Simulation summary

Compound; Symmetry; Theory; B_0 [GPa]
cubic BeZn₃Te₄; P-43m; r²SCAN; 53
rhombohedral BaReF₆; R-3m; PBEsol; 55
tetragonal ZrScCo₄Al₂; P4/mmm; MACE-MPA-0 (machine-learned potential); 154
Ta2WMoC4; P3m1; PBEsol; 347
monoclinic Sr₄PdAu₃Zn₄; Pm; r²SCAN; 54
orthorhombic In₄Au₈BiSb₃; Fmm2; PET-OMat-S (machine-learned potential); 67
monoclinic IrSnTe₄; C2/m; PET-MAD-S 1.6 (machine-learned potential); 42
Be3HgS4; P-43m; PBEsol; 86
monoclinic Zn₃CdHg₆S₂Te₈; Cm; Stillinger-Weber (force field); 48
monoclinic Bi₆Se₂S₄Te₃; Cm; PET-OMat-S+D3(BJ) (machine-learned potential); 27
tetragonal RhPtNi₂Ge₂; P4mm; MACE-MPA-0 (machine-learned potential); 178
orthorhombic MnFe₃Co₂Ni₄; Pmm2; SevenNet-0 (machine-learned potential); 156
orthorhombic Mn₂Fe₂PdNi₅; Pmmm; SevenNet-l3i5 (machine-learned potential); 170
monoclinic Cu₂HfS₂Se; C2/m; PBEsol; 54
rhombohedral LaH₂Cl; R-3m; rVV10; 37
cubic TiAuTl; F-43m; r²SCAN; 111
orthorhombic RuSn₃Pb₅; Amm2; r²SCAN; 49
monoclinic Pt₂Cu₅; C2/c; PET-OMat-S (machine-learned potential); 168
orthorhombic MoCoGe; Pnma; SevenNet-l3i5 (machine-learned potential); 208
rhombohedral Co₃Ag₃Cu; R3m; EAM (force field); 144
tetragonal Zr₄NiAg; P4/mcc; EAM (force field); 107
tetragonal Co₂Pt₂Ni₃; I4/mmm; PBEsol; 244
orthorhombic Y₂Se₂Te; Immm; LDA; 46
hexagonal SrCd₆Zn₄; P-6m2; PET-OMat-S (machine-learned potential); 46